First-principles data

formula; case; theory; remark; result
a-In2O3; "O vacancy with one H 3.3 Å away (charge 0; as H on metal; the missing O was bonded to 3 In; the metals nearest to the vacant site are In at 1.6 Å, In at 2.1 Å, In at 2.4 Å, In at 3.1 Å and In at 3.8 Å)"; HSE; "not checked against measurements; a learned potential made the glass"; energy relative to the mean of the two neighbouring charge states (positive if this form is never stable) 2.58 eV
amorphous ternary oxide containing indium and zinc in a mole ratio of 1 to 3; "interstitial H (charge 0; as H on metal; nearest metals Zn at 1.9 Å, Zn at 2.2 Å, Zn at 2.7 Å, Zn at 2.7 Å and Zn at 2.9 Å)"; HSE; "not checked against measurements; a learned potential made the glass"; energy relative to the mean of the two neighbouring charge states (positive if this form is never stable, counting only the hydride at -1) 2.03 eV
amorphous Ga2O3; "O vacancy (charge +1; the missing O was bonded to 3 Ga; nearest metals Ga at 1.5 Å, Ga at 1.8 Å, Ga at 2.3 Å, Ga at 3.2 Å and Ga at 3.3 Å)"; HSE; "not checked against measurements; a learned potential made the glass"; energy relative to the mean of the two neighbouring charge states (positive if this form is never stable) 1.46 eV
amorphous 1:1:2 indium-gallium-zinc oxide; "O vacancy with one H 3.4 Å away (charge 0; as H on metal; the missing O was bonded to 2 Ga and 1 Zn; the metals nearest to the vacant site are Ga at 1.3 Å, Ga at 2.0 Å, Zn at 2.6 Å, Zn at 3.1 Å and Zn at 3.4 Å)"; HSE; "not checked against measurements; a learned potential made the glass; a separate and much higher structure than the next lower charge's"; energy relative to the mean of the two neighbouring charge states (positive if this form is never stable) 2.17 eV